Simulation summary

Compound, Symmetry, Case, Functional, Remark, Result
Ga₄PAsSb₂, "Amm2, No. 38", -, r²SCAN+D4, -, calculated largest spacing between adjacent energy levels near the Fermi level 0.405 eV; calculated E_LUMO − E_HOMO 0.405 eV
ScGeSe, "P4/nmm, No. 129", -, r2SCAN, doubtful, electronic density of states near the Fermi level (within about 0.4 eV) 0.330 states/eV per atom
Ta5Co, Cmmm, "(010) surface, 6.6 Å film", PBEsol, -, electronic density of states near the Fermi level (within about 0.2 eV) 1.049 states/eV per atom
RbAuSeS₂ (100), "C2/c, No. 15", film thickness 12.1 Å, HSE06, -, calculated smallest valence-to-conduction band gap at the same k-point 2.627 eV
strontium hexafluorogermanate (112̄0), "R3̄m, No. 166", film thickness 7.1 Å, PBEsol, -, γ_surf 0.15 J/m^2
La₆CoTe₂, "P31m, No. 157", "Ba incorporated on the La sublattice (13-fold site), site fraction 1/18", r2SCAN, "doubtful: the cells may differ in a second way, such as a distortion that only some of them made, so their differences needn't come from the stated change", unit-cell edge length a 8.811 Å; c-axis lattice parameter 4.125 Å; mean dopant-site bond length (CN = 13) 3.811 Å; atomic volume change ΔΩ/Ω_0 1.915 %
ScBN₂, "C2/m, No. 12", -, PET-OMAD-S (machine-learned potential), -, formation energy -1.25 eV atom⁻¹
BaMg₂Au (112̄0), "R3m, No. 160", film thickness 7.2 Å, HISS, -, electronic density of states near the Fermi level (within about 0.2 eV) 0.508 states/eV per atom
Li₂HgSnTe₄, "I4̄2m, No. 121", "Sb incorporated on the Sn sublattice, site fraction 1/4", r2SCAN, -, calculated largest spacing between adjacent energy levels near the Fermi level 0.323 eV; calculated E_LUMO − E_HOMO 0.000 eV
RhAl3S6, R-3, -, rev-vdW-DF2, -, electron effective mass 0.66 m₀
MgSc₄Ir₂Cu, "R3̄m, No. 166", "neutral Cu-on-Mg antisite defect, simulation box of 32 atoms", r2SCAN, -, electronic density of states near the Fermi level (within about 0.4 eV) 0.605 states/eV per atom
Ti₅TaCo₆, -, "(010)-oriented film, around 12 Å thick, {110} surface in the parent cubic setting, substitutional Ni on the outermost Co sites", r2SCAN, -, magnetization M 0.43 μB per atom
nickel monosilicide, -, "(001)-oriented film, thickness ≈ 11 Å, Pt substituted for the outermost Ni", PBEsol, -, average nearest-neighbor distance 2.279 Å; separation of the outermost nuclei along the surface normal 10.22 Å; distance from a substituent to the closest unsubstituted atom of the slab 2.386 Å
Pt₇In, "Fm3̄m, No. 225", "Hg incorporated on the In sublattice, site fraction 1/4", r2SCAN, doubtful, ΔE_sub 1.57 eV
Ta₃Nb₅N₁₂, "Pm, No. 6", -, HSE06, doubtful: it includes the strain energy of another functional's geometry, excess enthalpy over a mechanical mixture of Pnma Ta₂N₃ and Pnma Nb₂N₃ -5.061 meV atom⁻¹
ZrCu₂Zn₁₀, "P1̄, No. 2", "Mg incorporated on the Zn sublattice (10-fold site), site fraction 1/20", r²SCAN+SOC, -, electronic density of states near the Fermi level (within about 0.4 eV) 0.276 states/eV per atom
Pb2CdO2I2, -, "N substituting for O in a sheet, 1 in 10", PBEsol, -, total spin magnetic moment of the cell 1 μ_B; maximum local spin moment 0.388 μ_B
Ti₃Co₂Al₃ (101̄0), "P6̄2m, No. 189", film thickness 17.4 Å, vdW-DF-cx, -, work function φ 4.12 eV
Ti4Bi3Sb, R3, -, HSE06, -, electronic density of states near the Fermi level (within about 0.4 eV) 0.464 states/eV per atom; excess enthalpy over a mechanical mixture of P213 TiBi and P213 TiSb 5.116 meV atom⁻¹
SrHfIr₂Al, "I4̄m2, No. 119", "neutral Ir vacancy, 25-atom supercell, referenced to the pure elements", r²SCAN+SOC, doubtful: it includes the strain energy of another functional's geometry, formation energy 2.79 eV
TiNi₃Si₄, "Pmc2₁, No. 26", -, TM, doubtful: it includes the strain energy of another functional's geometry, formation energy -0.56 eV atom⁻¹
Mg3Y3CuGe2, P-62m, "(10-10) surface, 18.6 Å film", PBEsol, -, γ_surf 1.35 J/m^2
Ti2CoCu, Fm-3m, "Cd substituting for Cu, 1 in 8", PET-OMat-S (machine-learned potential), -, ΔE_sub 1.14 eV
HfSnSSe₃, "P2/m, No. 10", "Ga incorporated on the Sn sublattice (next to 2 S and 4 Se), site fraction 1/4", rev-vdW-DF2, -, ΔE_sub 0.31 eV